Within scalar-relativistic CCSD(T), an isolated pair of neutral Fe and Tl atoms (lowest electronic state found, relative to the separate atoms) (remark: not checked against measurements; lacks spin-orbit coupling, which matters here) is found to have an interaction energy at a separation of 1 Å of 184.0 eV, an interaction energy at a separation of 1.1 Å of 120.1 eV, an interaction energy at a separation of 1.2 Å of 79.81 eV, an interaction energy at a separation of 1.3 Å of 53.76 eV, an interaction energy at a separation of 2 Å of 2.054 eV and an interaction energy at a separation of 2.2 Å of 0.269 eV.
Within scalar-relativistic CCSD(T), an isolated system of one neutral scandium atom and one neutral lead atom (lowest state found, E(AB) − E(A) − E(B)) (remark: not checked against measurements; lacks spin-orbit coupling, which matters here) is found to have an interaction energy at a separation of 1 Å of 193.2 eV, an interaction energy at a separation of 1.1 Å of 130.1 eV, an interaction energy at a separation of 1.2 Å of 88.88 eV, an interaction energy at a separation of 1.3 Å of 60.99 eV, an interaction energy at a separation of 1.4 Å of 41.92 eV and an interaction energy at a separation of 1.5 Å of 28.38 eV.
Within scalar-relativistic r²SCAN, an isolated system of one neutral cobalt atom and one neutral antimony atom (lowest state found, E(AB) − E(A) − E(B)) (remark: not checked against measurements) is found to have an interaction energy at a separation of 0.3 Å of 8601.8 eV, an interaction energy at a separation of 0.35 Å of 5802.2 eV, an interaction energy at a separation of 0.4 Å of 4050.2 eV, an interaction energy at a separation of 0.45 Å of 2921.6 eV, an interaction energy at a separation of 0.5 Å of 2099.0 eV and an interaction energy at a separation of 0.6 Å of 1115.3 eV.
an isolated system of one neutral nickel atom and one neutral tantalum atom (lowest state found, E(AB) − E(A) − E(B)) was studied in scalar-relativistic MP2 (remark: not checked against measurements; lacks spin-orbit coupling, which matters here; far from CCSD(T), as second order isn't enough), where its interaction energy at a separation of 1.3 Å equals 23.04 eV, its interaction energy at a separation of 1.4 Å equals 11.23 eV, its interaction energy at a separation of 1.5 Å equals 4.257 eV, its interaction energy at a separation of 1.6 Å equals 1.143 eV, its interaction energy at a separation of 1.8 Å equals -3.833 eV and its interaction energy at a separation of 2 Å equals -4.745 eV.
Within scalar-relativistic CCSD(T), an isolated system of one neutral boron atom and one neutral neon atom (lowest state found, E(AB) − E(A) − E(B)) (remark: not checked against measurements) is found to have an interaction energy at a separation of 2.2 Å of 0.269 eV, an interaction energy at a separation of 2.4 Å of 0.132 eV and an interaction energy at a separation of 2.6 Å of 0.060 eV.
an isolated system of one neutral titanium atom and one neutral silver atom (lowest state found, E(AB) − E(A) − E(B)) was studied in scalar-relativistic ωB97M-V (remark: not checked against measurements), where its interaction energy at a separation of 0.25 Å equals 10600.5 eV, its interaction energy at a separation of 0.3 Å equals 6946.9 eV, its interaction energy at a separation of 0.35 Å equals 4665.7 eV, its interaction energy at a separation of 0.4 Å equals 3265.0 eV, its interaction energy at a separation of 0.45 Å equals 2354.6 eV and its interaction energy at a separation of 0.5 Å equals 1743.3 eV.
an isolated system of one neutral sodium atom and one neutral magnesium atom (lowest state found, E(AB) − E(A) − E(B)) was studied in scalar-relativistic ωB97M-V (remark: not checked against measurements), where its interaction energy at a separation of 0.8 Å equals 94.71 eV, its interaction energy at a separation of 0.9 Å equals 57.94 eV, its interaction energy at a separation of 1 Å equals 36.58 eV, its interaction energy at a separation of 1.1 Å equals 24.04 eV, its interaction energy at a separation of 1.2 Å equals 16.55 eV and its interaction energy at a separation of 1.3 Å equals 11.94 eV.
an isolated system of one neutral copper atom and one neutral palladium atom (lowest state found, E(AB) − E(A) − E(B)) was studied in scalar-relativistic r²SCAN (remark: not checked against measurements), where its interaction energy at a separation of 2.2 Å equals -1.920 eV.
Within scalar-relativistic LDA, an isolated system of one neutral antimony atom and one neutral xenon atom (lowest state found, E(AB) − E(A) − E(B)) (remark: not checked against measurements) is found to have an interaction energy at a separation of 2.4 Å of 1.849 eV, an interaction energy at a separation of 2.6 Å of 1.012 eV, an interaction energy at a separation of 2.8 Å of 0.732 eV, an interaction energy at a separation of 3 Å of 0.374 eV, an interaction energy at a separation of 3.25 Å of 0.086 eV and an interaction energy at a separation of 3.5 Å of -0.030 eV.
an isolated system of one neutral lutetium atom and one neutral bismuth atom (lowest state found, E(AB) − E(A) − E(B)) was studied in scalar-relativistic MP2 (remark: not checked against measurements; lacks spin-orbit coupling, which matters here), where its interaction energy at a separation of 1.2 Å equals 144.3 eV, its interaction energy at a separation of 1.3 Å equals 96.18 eV, its interaction energy at a separation of 1.4 Å equals 63.96 eV, its interaction energy at a separation of 1.5 Å equals 42.37 eV, its interaction energy at a separation of 1.6 Å equals 27.90 eV and its interaction energy at a separation of 1.8 Å equals 11.40 eV.
Within scalar-relativistic LDA, an isolated system of one neutral germanium atom and one neutral tin atom (lowest state found, E(AB) − E(A) − E(B)) (remark: not checked against measurements) is found to have an interaction energy at a separation of 0.7 Å of 758.4 eV, an interaction energy at a separation of 0.8 Å of 463.7 eV, an interaction energy at a separation of 0.9 Å of 281.7 eV, an interaction energy at a separation of 1 Å of 171.1 eV, an interaction energy at a separation of 1.1 Å of 105.2 eV and an interaction energy at a separation of 1.2 Å of 65.53 eV.
Within scalar-relativistic Hartree-Fock, an isolated system of one neutral xenon atom and one neutral platinum atom (lowest state found, E(AB) − E(A) − E(B)) (remark: not checked against measurements; lacks spin-orbit coupling, which matters here) is found to have an interaction energy at a separation of 1.2 Å of 144.9 eV, an interaction energy at a separation of 1.3 Å of 93.68 eV, an interaction energy at a separation of 1.4 Å of 60.96 eV, an interaction energy at a separation of 1.5 Å of 39.82 eV, an interaction energy at a separation of 1.6 Å of 26.02 eV and an interaction energy at a separation of 1.8 Å of 10.98 eV.
an isolated system of one neutral hydrogen atom and one neutral sodium atom (lowest state found, E(AB) − E(A) − E(B)) was studied in scalar-relativistic ωB97M-V (remark: not checked against measurements), where its interaction energy at a separation of 0.6 Å equals 20.69 eV, its interaction energy at a separation of 0.7 Å equals 13.96 eV, its interaction energy at a separation of 0.8 Å equals 9.531 eV, its interaction energy at a separation of 0.9 Å equals 6.286 eV, its interaction energy at a separation of 1 Å equals 3.830 eV and its interaction energy at a separation of 1.1 Å equals 1.986 eV.
an isolated pair of neutral Ge and Sr atoms (lowest electronic state found, relative to the separate atoms) was studied in scalar-relativistic CCSD(T) (remark: not checked against measurements), where its interaction energy at a separation of 1.5 Å equals 21.29 eV, its interaction energy at a separation of 1.6 Å equals 14.67 eV, its interaction energy at a separation of 1.8 Å equals 7.079 eV, its interaction energy at a separation of 2 Å equals 3.470 eV, its interaction energy at a separation of 2.2 Å equals 1.607 eV and its interaction energy at a separation of 2.4 Å equals 0.049 eV.
an isolated system of one neutral krypton atom and one neutral xenon atom (lowest state found, E(AB) − E(A) − E(B)) was studied in scalar-relativistic PBE0 (remark: the same calculation in r2SCAN missed its lab check on noble gases' repulsion below 80 eV), where its interaction energy at a separation of 0.7 Å equals 981.4 eV, its interaction energy at a separation of 0.8 Å equals 601.2 eV, its interaction energy at a separation of 0.9 Å equals 384.6 eV, its interaction energy at a separation of 1 Å equals 258.2 eV, its interaction energy at a separation of 1.1 Å equals 179.5 eV and its interaction energy at a separation of 1.2 Å equals 127.5 eV.
Within scalar-relativistic MP2, an isolated system of one neutral fluorine atom and one neutral copper atom (lowest state found, E(AB) − E(A) − E(B)) (remark: not checked against measurements) is found to have an interaction energy at a separation of 0.15 Å of 8903.4 eV, an interaction energy at a separation of 0.2 Å of 5045.9 eV, an interaction energy at a separation of 0.25 Å of 3159.2 eV, an interaction energy at a separation of 0.3 Å of 2131.5 eV, an interaction energy at a separation of 0.35 Å of 1451.8 eV and an interaction energy at a separation of 0.4 Å of 990.4 eV.
an isolated system of one neutral vanadium atom and one neutral nickel atom (lowest state found, E(AB) − E(A) − E(B)) was studied in scalar-relativistic Hartree-Fock (remark: not checked against measurements), where its interaction energy at a separation of 1.1 Å equals 43.11 eV, its interaction energy at a separation of 1.2 Å equals 28.23 eV, its interaction energy at a separation of 1.3 Å equals 19.56 eV, its interaction energy at a separation of 1.4 Å equals 14.51 eV, its interaction energy at a separation of 1.5 Å equals 11.01 eV and its interaction energy at a separation of 1.6 Å equals 8.450 eV.
Within scalar-relativistic r²SCAN, an isolated system of one neutral chlorine atom and one neutral mercury atom (lowest state found, E(AB) − E(A) − E(B)) (remark: not checked against measurements) is found to have an interaction energy at a separation of 0.7 Å of 644.3 eV, an interaction energy at a separation of 0.8 Å of 387.5 eV, an interaction energy at a separation of 0.9 Å of 237.5 eV, an interaction energy at a separation of 1 Å of 149.5 eV, an interaction energy at a separation of 1.1 Å of 96.31 eV and an interaction energy at a separation of 1.2 Å of 62.84 eV.
an isolated system of one neutral beryllium atom and one neutral titanium atom (lowest state found, E(AB) − E(A) − E(B)) was studied in scalar-relativistic PBE0 (remark: not checked against measurements), where its interaction energy at a separation of 0.7 Å equals 89.18 eV, its interaction energy at a separation of 0.8 Å equals 53.57 eV, its interaction energy at a separation of 0.9 Å equals 32.00 eV, its interaction energy at a separation of 1 Å equals 19.39 eV, its interaction energy at a separation of 1.1 Å equals 12.18 eV and its interaction energy at a separation of 1.2 Å equals 8.083 eV.
Within scalar-relativistic MP2, an isolated system of one neutral calcium atom and one neutral iodine atom (lowest state found, E(AB) − E(A) − E(B)) (remark: not checked against measurements) is found to have an interaction energy at a separation of 1.2 Å of 89.95 eV, an interaction energy at a separation of 1.3 Å of 62.73 eV, an interaction energy at a separation of 1.4 Å of 44.44 eV, an interaction energy at a separation of 1.5 Å of 31.35 eV, an interaction energy at a separation of 1.6 Å of 21.93 eV and an interaction energy at a separation of 1.8 Å of 9.786 eV.
an isolated system of one neutral strontium atom and one neutral iodine atom (lowest state found, E(AB) − E(A) − E(B)) was studied in scalar-relativistic LDA (remark: not checked against measurements), where its interaction energy at a separation of 1.4 Å equals 60.27 eV, its interaction energy at a separation of 1.5 Å equals 42.85 eV, its interaction energy at a separation of 1.6 Å equals 30.00 eV, its interaction energy at a separation of 1.8 Å equals 13.79 eV, its interaction energy at a separation of 2 Å equals 4.993 eV and its interaction energy at a separation of 2.2 Å equals 0.322 eV.
an isolated system of one neutral rubidium atom and one neutral yttrium atom (lowest state found, E(AB) − E(A) − E(B)) was studied in scalar-relativistic MP2 (remark: not checked against measurements), where its interaction energy at a separation of 1 Å equals 204.5 eV, its interaction energy at a separation of 1.1 Å equals 140.2 eV, its interaction energy at a separation of 1.2 Å equals 97.90 eV, its interaction energy at a separation of 1.3 Å equals 67.91 eV, its interaction energy at a separation of 1.4 Å equals 47.78 eV and its interaction energy at a separation of 1.5 Å equals 34.01 eV.
an isolated system of one neutral neon atom and one neutral palladium atom (lowest state found, E(AB) − E(A) − E(B)) was studied in scalar-relativistic CCSD(T) (remark: not checked against measurements), where its interaction energy at a separation of 1.2 Å equals 28.81 eV, its interaction energy at a separation of 1.3 Å equals 18.00 eV, its interaction energy at a separation of 1.4 Å equals 11.22 eV, its interaction energy at a separation of 1.5 Å equals 6.972 eV, its interaction energy at a separation of 1.6 Å equals 4.336 eV and its interaction energy at a separation of 1.8 Å equals 1.715 eV.
Within scalar-relativistic MP2, an isolated system of one neutral carbon atom and one neutral niobium atom (lowest state found, E(AB) − E(A) − E(B)) (remark: not checked against measurements) is found to have an interaction energy at a separation of 0.4 Å of 992.8 eV, an interaction energy at a separation of 0.45 Å of 718.0 eV, an interaction energy at a separation of 0.5 Å of 532.7 eV, an interaction energy at a separation of 0.6 Å of 308.4 eV, an interaction energy at a separation of 0.7 Å of 181.3 eV and an interaction energy at a separation of 0.8 Å of 105.3 eV.
Within scalar-relativistic MP2, an isolated pair of neutral Sc and Rb atoms (lowest electronic state found, relative to the separate atoms) (remark: not checked against measurements) is found to have an interaction energy at a separation of 1.5 Å of 22.63 eV, an interaction energy at a separation of 1.6 Å of 16.18 eV, an interaction energy at a separation of 1.8 Å of 8.391 eV, an interaction energy at a separation of 2 Å of 4.459 eV, an interaction energy at a separation of 2.2 Å of 2.625 eV and an interaction energy at a separation of 2.4 Å of 1.715 eV.
Within scalar-relativistic Hartree-Fock, an isolated system of one neutral silicon atom and one neutral cobalt atom (lowest state found, E(AB) − E(A) − E(B)) (remark: not checked against measurements) is found to have an interaction energy at a separation of 0.2 Å of 7241.5 eV, an interaction energy at a separation of 0.25 Å of 4618.3 eV, an interaction energy at a separation of 0.3 Å of 3015.8 eV, an interaction energy at a separation of 0.35 Å of 2039.1 eV, an interaction energy at a separation of 0.4 Å of 1429.5 eV and an interaction energy at a separation of 0.45 Å of 1028.3 eV.
an isolated pair of neutral Sc and Y atoms (lowest electronic state found, relative to the separate atoms) was studied in scalar-relativistic PBE0 (remark: not checked against measurements), where its interaction energy at a separation of 0.6 Å equals 834.2 eV, its interaction energy at a separation of 0.7 Å equals 511.3 eV, its interaction energy at a separation of 0.8 Å equals 319.6 eV, its interaction energy at a separation of 0.9 Å equals 200.4 eV, its interaction energy at a separation of 1 Å equals 129.5 eV and its interaction energy at a separation of 1.1 Å equals 84.75 eV.
Within scalar-relativistic LDA, an isolated system of one neutral nitrogen atom and one neutral scandium atom (lowest state found, E(AB) − E(A) − E(B)) (remark: not checked against measurements) is found to have an interaction energy at a separation of 0.35 Å of 935.9 eV, an interaction energy at a separation of 0.4 Å of 677.4 eV, an interaction energy at a separation of 0.45 Å of 505.6 eV, an interaction energy at a separation of 0.6 Å of 212.0 eV, an interaction energy at a separation of 0.7 Å of 115.6 eV and an interaction energy at a separation of 0.8 Å of 61.92 eV.
Within scalar-relativistic MP2, an isolated pair of neutral Nb and Xe atoms (lowest electronic state found, relative to the separate atoms) (remark: not checked against measurements) is found to have an interaction energy at a separation of 1.4 Å of 61.63 eV, an interaction energy at a separation of 1.5 Å of 42.25 eV, an interaction energy at a separation of 1.6 Å of 28.92 eV, an interaction energy at a separation of 1.8 Å of 13.46 eV, an interaction energy at a separation of 2 Å of 5.929 eV and an interaction energy at a separation of 2.2 Å of 2.393 eV.
Within scalar-relativistic MP2, an isolated pair of neutral Y and Nb atoms (lowest electronic state found, relative to the separate atoms) (remark: not checked against measurements) is found to have an interaction energy at a separation of 0.9 Å of 310.6 eV, an interaction energy at a separation of 1 Å of 196.6 eV, an interaction energy at a separation of 1.1 Å of 124.1 eV, an interaction energy at a separation of 1.2 Å of 78.57 eV, an interaction energy at a separation of 1.3 Å of 49.36 eV and an interaction energy at a separation of 1.4 Å of 29.80 eV.
an isolated pair of neutral La and Ta atoms (lowest electronic state found, relative to the separate atoms) was studied in scalar-relativistic r²SCAN (remark: not checked against measurements; r2SCAN's free La atom has a configuration that isn't the lowest in CCSD(T); lacks spin-orbit coupling, which matters here), where its interaction energy at a separation of 1.8 Å equals 4.308 eV, its interaction energy at a separation of 2 Å equals -0.898 eV and its interaction energy at a separation of 2.2 Å equals -2.913 eV.
Within scalar-relativistic CCSD(T), an isolated system of one neutral sulfur atom and one neutral rhodium atom (lowest state found, E(AB) − E(A) − E(B)) (remark: not checked against measurements) is found to have an interaction energy at a separation of 0.7 Å of 457.6 eV, an interaction energy at a separation of 0.8 Å of 281.5 eV, an interaction energy at a separation of 0.9 Å of 168.3 eV, an interaction energy at a separation of 1 Å of 100.1 eV, an interaction energy at a separation of 1.1 Å of 59.77 eV and an interaction energy at a separation of 1.2 Å of 35.51 eV.